{"compound": "Ba1 S2 Te1", "space_group": "Imm2", "method": "r²SCAN and r²SCAN+rVV10", "largest Pockels coefficient [pm/V]": 4.70, "largest n3r [pm/V]": 57.2, "largest n3r over the permittivity along the field [pm/V]": 6.90}
{"compound": "Al2 Si1 Te1", "space_group": "I4̄2d", "method": "r²SCAN and r²SCAN+rVV10", "largest Pockels coefficient [pm/V]": 2.66, "largest n3r [pm/V]": 80.2, "largest n3r over the permittivity along the field [pm/V]": 6.76}
{"compound": "Al2 S14 Si1 Y6", "space_group": "P3", "method": "DFT (r2SCAN)", "largest Pockels coefficient [pm/V]": 2.88, "largest n3r [pm/V]": 45.0, "largest n3r over the permittivity along the field [pm/V]": 2.47}
{"compound": "half-Heusler ScRhTe", "method": "DFT (r2SCAN)", "largest Pockels coefficient [pm/V]": 6.34, "largest n3r [pm/V]": 371, "largest n3r over the permittivity along the field [pm/V]": 18.3, "refractive index": 3.883}
{"compound": "Ba5 O1 Se4", "space_group": "I4", "method": "r²SCAN and r²SCAN+rVV10", "largest Pockels coefficient [pm/V]": 7.06, "largest n3r [pm/V]": 72.2, "largest n3r over the permittivity along the field [pm/V]": 2.24}
{"compound": "InSbSe", "space_group": "Pm", "method": "r²SCAN and r²SCAN+rVV10", "largest Pockels coefficient [pm/V]": 3.70, "largest n3r [pm/V]": 74.2, "largest n3r over the permittivity along the field [pm/V]": 8.85}
{"compound": "Cd3ZnTe4", "space_group": "P-43m", "method": "r²SCAN and r²SCAN+rVV10", "largest Pockels coefficient [pm/V]": 5.88, "largest n3r [pm/V]": 123, "largest n3r over the permittivity along the field [pm/V]": 11.7, "refractive index": 2.755}
{"compound": "Ag2 Cd1 Ge1 S4", "space_group": "I4̄2m", "method": "DFT (r2SCAN)", "largest Pockels coefficient [pm/V]": 3.61, "largest n3r [pm/V]": 60.8, "largest n3r over the permittivity along the field [pm/V]": 6.23}
{"compound": "P2TeSe6", "space_group": "R3", "method": "r²SCAN and r²SCAN+rVV10", "largest Pockels coefficient [pm/V]": 6.09, "largest n3r [pm/V]": 162, "largest n3r over the permittivity along the field [pm/V]": 13.7}
{"compound": "In1 N4 Ta1 Zn2", "space_group": "Pmn2₁", "method": "DFT (r2SCAN)", "largest Pockels coefficient [pm/V]": 1.61, "largest n3r [pm/V]": 26.0, "largest n3r over the permittivity along the field [pm/V]": 2.08}
{"compound": "O5 Pb3 Ti1", "space_group": "P2₁", "method": "DFT (r2SCAN)", "largest Pockels coefficient [pm/V]": 3.16, "largest n3r [pm/V]": 35.2, "largest n3r over the permittivity along the field [pm/V]": 2.11}
{"compound": "Au1 La3 S7 Sn1", "space_group": "P6₃", "method": "DFT (r2SCAN)", "largest Pockels coefficient [pm/V]": 0.94, "largest n3r [pm/V]": 17.3, "largest n3r over the permittivity along the field [pm/V]": 1.01}
{"compound": "Al2 Cs2 O10 Si3", "space_group": "Fdd2", "method": "DFT (r2SCAN)", "largest Pockels coefficient [pm/V]": 0.86, "largest n3r [pm/V]": 3.25, "largest n3r over the permittivity along the field [pm/V]": 0.51}
{"compound": "wurtzite-derived beryllium silicon nitride", "method": "DFT (r2SCAN)", "largest Pockels coefficient [pm/V]": 1.17, "largest n3r [pm/V]": 10.7, "largest n3r over the permittivity along the field [pm/V]": 1.18}